Calculations on Mg₂Sb₂O₇ in C2/m with WC (remark: doubtful: it includes the strain energy of another functional's geometry) yield a ΔE_f of -1.78 eV/atom.

Calculations on LuMn₂Al₅ in I4/mmm with r2SCAN meta-GGA yield a ρ of 5.450 g/cm^3, an average nearest-neighbour interatomic distance of 2.650 angstrom, a lattice parameter along the a axis of 4.029 angstrom, a length of lattice vector c of 15.76 angstrom and an average distance from the Lu site to its 12 nearest neighbors of 2.937 angstrom.